According to HSE06 on r2SCAN+rVV10 geometries, a 4-layer stack of GaS in AbbA BccB CbbC AccA stacking (sites lettered from the bottom, anions in capitals) (remark: not checked against measurements) has a vacuum-aligned VBM at Γ (upper-side vacuum) of -6.272 eV, a fraction of the VBM state localized on layer 1 from the bottom of 13 %, a fraction of the VBM state localized on layer 2 from the bottom of 37 %, a fraction of the VBM state localized on layer 3 from the bottom of 37 %, a fraction of the VBM state localized on layer 4 from the bottom of 13 % and a conduction band minimum at M relative to the top vacuum level of -3.730 eV. At the LDA level, an antiparallel heterostructure with CdI₂-type ZnCl₂ as the upper layer and PtS₂ as the lower layer, AbC BaC stacked (stacking sequence read from the bottom up, capital letters denote anions, lattice-matched by strain) (remark: not checked against measurements) shows an absolute VBM position (referenced to the vacuum above) of -6.332 eV and a conduction band edge with respect to the vacuum level above the slab of -4.583 eV. According to LDA, single-layer AlInSSe₂ with the α-In₂Se₃ structure, layer sequence Se–Al–S–In–Se from the bottom (polar form: fourfold metal down, structure: reversed, fourfold metal up, lattice of the polar form) (remark: not checked against measurements) has an absolute VBM position (referenced to the vacuum above) of -5.334 eV and a conduction band edge with respect to the vacuum level above the slab of -3.904 eV. According to PBEsol, 2D Si₂SSe (SnS prototype), top Si+S, bottom Si+Se (optimized from a polar starting geometry) (remark: not checked against measurements; another form is lower than the polar one) has an absolute VBM position (referenced to the vacuum above) of -4.526 eV and a conduction band edge with respect to the vacuum level above the slab of -4.007 eV. At the optB86b-vdW level, a bilayer of PtSSe (S-Pt-Se from the bottom) on PtS2 in AbC BaC stacking (sites lettered from the bottom, anions in capitals, strained to a common lattice) (remark: not checked against measurements) shows an absolute VBM position (referenced to the vacuum above) of -5.232 eV and a conduction band edge with respect to the vacuum level above the slab of -4.397 eV. According to rev-vdW-DF2, a bilayer of BiTeCl (Te-Bi-Cl from the bottom) in AbC AbC stacking (registry given bottom first, anions in caps) (remark: not checked against measurements) has an absolute VBM position (referenced to the vacuum above) of -7.046 eV and a conduction band edge with respect to the vacuum level above the slab of -6.126 eV. At the LDA level, α-In₂Se₃-type GaInSe₃ QL, atomic order Se-Ga-Se-In-Se (bottom first) (polar form: fourfold metal down, structure: reversed, fourfold metal up, lattice of the polar form) (remark: not checked against measurements) shows an absolute VBM position (referenced to the vacuum above) of -5.333 eV and a conduction band edge with respect to the vacuum level above the slab of -4.289 eV. At the optB86b-vdW level, a 3-layer stack of α-In2Se3-type Ga2Se3 (fourfold side up) in AcBbA BaCcB CbAaC stacking (registry given bottom first, anions in caps) (remark: not checked against measurements; rough, as the gap is nearly or fully closed) shows an absolute VBM position (referenced to the vacuum above) of -4.027 eV and a conduction band edge with respect to the vacuum level above the slab of -4.122 eV. At the r2SCAN+rVV10 level, a bilayer of H-MoSeTe (Te-Mo-Se from the bottom) on H-MoSeTe (Se-Mo-Te from the bottom) in AbA BcB stacking (registry given bottom first, anions in caps) (remark: not checked against measurements) shows a VB edge position at K relative to E_vac on the upper side of -5.753 eV, a fraction of the VBM state localized on layer 1 from the bottom of 1 %, a fraction of the VBM state localized on layer 2 from the bottom of 99 %, a conduction band minimum at 0.58 of the way along Γ–K relative to the top vacuum level of -4.423 eV, a projected weight of the lowest-energy conduction band state on layer 1 from the bottom of 58 % and a projected weight of the lowest-energy conduction band state on layer 2 from the bottom of 42 %. According to rev-vdW-DF2, a bilayer of GaSe-type GaInS2 (S-In-Ga-S from the bottom) on ZrS2 in AbC BccB stacking (sites lettered from the bottom, anions in capitals, strained to a common lattice) (remark: not checked against measurements) has an absolute VBM position (referenced to the vacuum above) of -6.233 eV and a conduction band edge with respect to the vacuum level above the slab of -5.083 eV. At the LDA level, a bilayer of GaSe-type GaInS2 (S-In-Ga-S from the bottom) on PtSe2 in AbC BccB stacking (stacking sequence read from the bottom up, capital letters denote anions, lattice-matched by strain) (remark: not checked against measurements) shows an absolute VBM position (referenced to the vacuum above) of -5.393 eV and a conduction band edge with respect to the vacuum level above the slab of -4.236 eV. At the PBEsol level, an NbOI2-type monolayer of TaOFCl (Cl and F on alternate bridges, with the metals paired across Cl) (relaxed from a polar start) (remark: not checked against measurements; it has no polar well) shows an absolute VBM position (referenced to the vacuum above) of -5.246 eV and a conduction band edge with respect to the vacuum level above the slab of -4.583 eV. At the rev-vdW-DF2 level, a bilayer of GaSe-type GaInS2 (S-In-Ga-S from the bottom) on SnSe2 in AbC AbbA stacking (stacking sequence read from the bottom up, capital letters denote anions, lattice-matched by strain) (remark: not checked against measurements) shows an absolute VBM position (referenced to the vacuum above) of -5.765 eV and a conduction band edge with respect to the vacuum level above the slab of -5.125 eV. At the PBEsol with spin-orbit coupling level, single-layer AgSbP₂Se₆ with the CuInP₂S₆ structure (P↓, relaxed from a polar initial configuration) (remark: not checked against measurements) shows a valence band edge position EV relative to E_vac above the slab (at 0.50 of the path from Γ to M) of -5.254 eV and a Γ-valley conduction band edge Ec relative to the vacuum level on the upper side of -4.060 eV. At the HSE06 on r2SCAN+rVV10 geometries level, a bilayer of GaSe-type GaInTe2 (Te-In-Ga-Te from the bottom) on GaSe-type GaInTe2 (Te-Ga-In-Te from the bottom) in AbbA BaaB stacking (registry given bottom first, anions in caps) (remark: not checked against measurements) shows a valence band edge vs. the vacuum level above the top surface (at 0.15 of the way along Γ→K) of -5.389 eV, a fraction of the VBM state localized on layer 1 from the bottom of 50 %, a fraction of the VBM state localized on layer 2 from the bottom of 50 %, a conduction band minimum at M relative to the top vacuum level of -3.794 eV, a projected weight of the lowest-energy conduction band state on layer 1 from the bottom of 50 % and a projected weight of the lowest-energy conduction band state on layer 2 from the bottom of 50 %. According to r2SCAN+rVV10, a stack of two identically oriented MgBr₂ monolayers arranged as AbC AbC (registry given bottom first, anions in caps) (remark: not checked against measurements) has a vacuum-aligned VBM at Γ (upper-side vacuum) of -7.723 eV, a fraction of the VBM state localized on layer 1 from the bottom of 50 %, a fraction of the VBM state localized on layer 2 from the bottom of 50 %, a Γ-valley conduction band edge Ec relative to the vacuum level on the upper side of -2.203 eV, a projected weight of the lowest-energy conduction band state on layer 1 from the bottom of 50 % and a projected weight of the lowest-energy conduction band state on layer 2 from the bottom of 50 %. At the LDA level, an antiparallel bilayer of CdI2-type ZnBr2 on GaSe in AbbA CbA stacking (stacking sequence read from the bottom up, capital letters denote anions, lattice-matched by strain) (remark: not checked against measurements) shows an absolute VBM position (referenced to the vacuum above) of -5.863 eV and a conduction band edge with respect to the vacuum level above the slab of -3.850 eV. At the HSE06 on r2SCAN+rVV10 geometries level, monolayer H-MoSTe (Te-Mo-S from bottom to top) on monolayer MoSe₂ with AbA CaC stacking (stacking sequence read from the bottom up, capital letters denote anions, lattice-matched by strain) (remark: not checked against measurements) shows a vacuum-aligned VBM at Γ (upper-side vacuum) of -6.366 eV, a fraction of the VBM state localized on layer 1 from the bottom of 2 %, a fraction of the VBM state localized on layer 2 from the bottom of 98 %, a CB edge position (K point) vs. top vacuum level of -5.385 eV, a projected weight of the lowest-energy conduction band state on layer 1 from the bottom of 100 % and a projected weight of the lowest-energy conduction band state on layer 2 from the bottom of 0.00 %. According to HSE06 on r2SCAN+rVV10 geometries, a bilayer of HfSSe (S-Hf-Se from the bottom) on SnS₂ in AbC AcB stacking (stacking sequence read from the bottom up, capital letters denote anions, lattice-matched by strain) (remark: not checked against measurements) has a vacuum-aligned VBM at Γ (upper-side vacuum) of -6.328 eV, a fraction of the VBM state localized on layer 1 from the bottom of 0.00 %, a fraction of the VBM state localized on layer 2 from the bottom of 100 %, a conduction band minimum at M relative to the top vacuum level of -5.055 eV, a projected weight of the lowest-energy conduction band state on layer 1 from the bottom of 59 % and a projected weight of the lowest-energy conduction band state on layer 2 from the bottom of 41 %. At the rev-vdW-DF2 level, an antiparallel heterostructure with CdI₂-type ZnBr₂ as the upper layer and SnSe₂ as the lower layer, AbC BaC stacked (stacking sequence read from the bottom up, capital letters denote anions, lattice-matched by strain) (remark: not checked against measurements) shows an absolute VBM position (referenced to the vacuum above) of -5.966 eV and a conduction band edge with respect to the vacuum level above the slab of -5.332 eV. According to LDA, a bilayer of GaSe-type Ga2SSe (Se-Ga-Ga-S from the bottom) on GaSe-type Ga2SSe (S-Ga-Ga-Se from the bottom) in AbbA BaaB stacking (sites lettered from the bottom, anions in capitals) (remark: not checked against measurements) has an absolute VBM position (referenced to the vacuum above) of -5.947 eV and a conduction band edge with respect to the vacuum level above the slab of -4.163 eV. According to LDA, an NbOI2-type monolayer of NbOI2 (at +4% biaxial strain, relaxed from a polar start) (remark: not checked against measurements) has an absolute VBM position (referenced to the vacuum above) of -5.380 eV and a conduction band edge with respect to the vacuum level above the slab of -4.525 eV. At the HSE06 on r2SCAN+rVV10 geometries level, monolayer GaSe-type AlSe on a polar monolayer of CuInP2Se6 (√3×√3 on 1×1 cells, rotated by 30°, the polar layer strained to fit, the polar layer's dipole away from GaSe-type AlSe, which lies on its side without the Cu) (remark: not checked against measurements) shows a valence band maximum relative to the vacuum above (at 0.57 of the way from Γ to M in the supercell's folded zone) of -6.270 eV, a fraction of the VBM state localized on layer 1 from the bottom of 11 %, a fraction of the VBM state localized on layer 2 from the bottom of 89 %, an EC(supercell Γ) − E_vac(top) of -4.492 eV, a projected weight of the lowest-energy conduction band state on layer 1 from the bottom of 98 % and a projected weight of the lowest-energy conduction band state on layer 2 from the bottom of 2 %.